Computed values

* thermal Ir ALD on Ir(111) with CpIr(C2H4)2 as the precursor and CH3CH2OH as the co-reactant, doses: 10 Pa for 2 s then 100 Pa for 10 s, with 5 s purges: a mean-field microkinetic model on RPBE//rev-vdW-DF2 (worse than guessing on published processes) (remark: this model missed its lab check; the model has no sink for the precursor's carbon, so any that stays limits growth; no growth of Ir, with solid C favoured; that may be false, as this functional puts deposition too far uphill) net growth per cycle (GPC) of Ir at 400 °C 0.00 atoms/nm²